First-principles data

formula	space group	theory	result
Sr₂NiZn₂As₃	No. 194	r2SCAN	formation energy -0.83 eV per atom
CaAg₄Al₈Si	No. 99	r2SCAN	ρ 4.50 g/cm^3; formation energy ΔEcp relative to the most competing phases 21 meV per atom; E_coh per atom 3.48 eV per atom; density of states at the Fermi energy 0.27 per eV per atom
ZnIn2GeN4	I-42m	r2SCAN	formation energy -0.17 eV per atom
HfTa₂Sb	No. 63	r²SCAN+rVV10, with independent particles	k (film, λ = 193 nm) 2.65; refractive index n of the film at 193 nm 1.83; absorber thickness for OD = 3 at λ = 193 nm 40 nm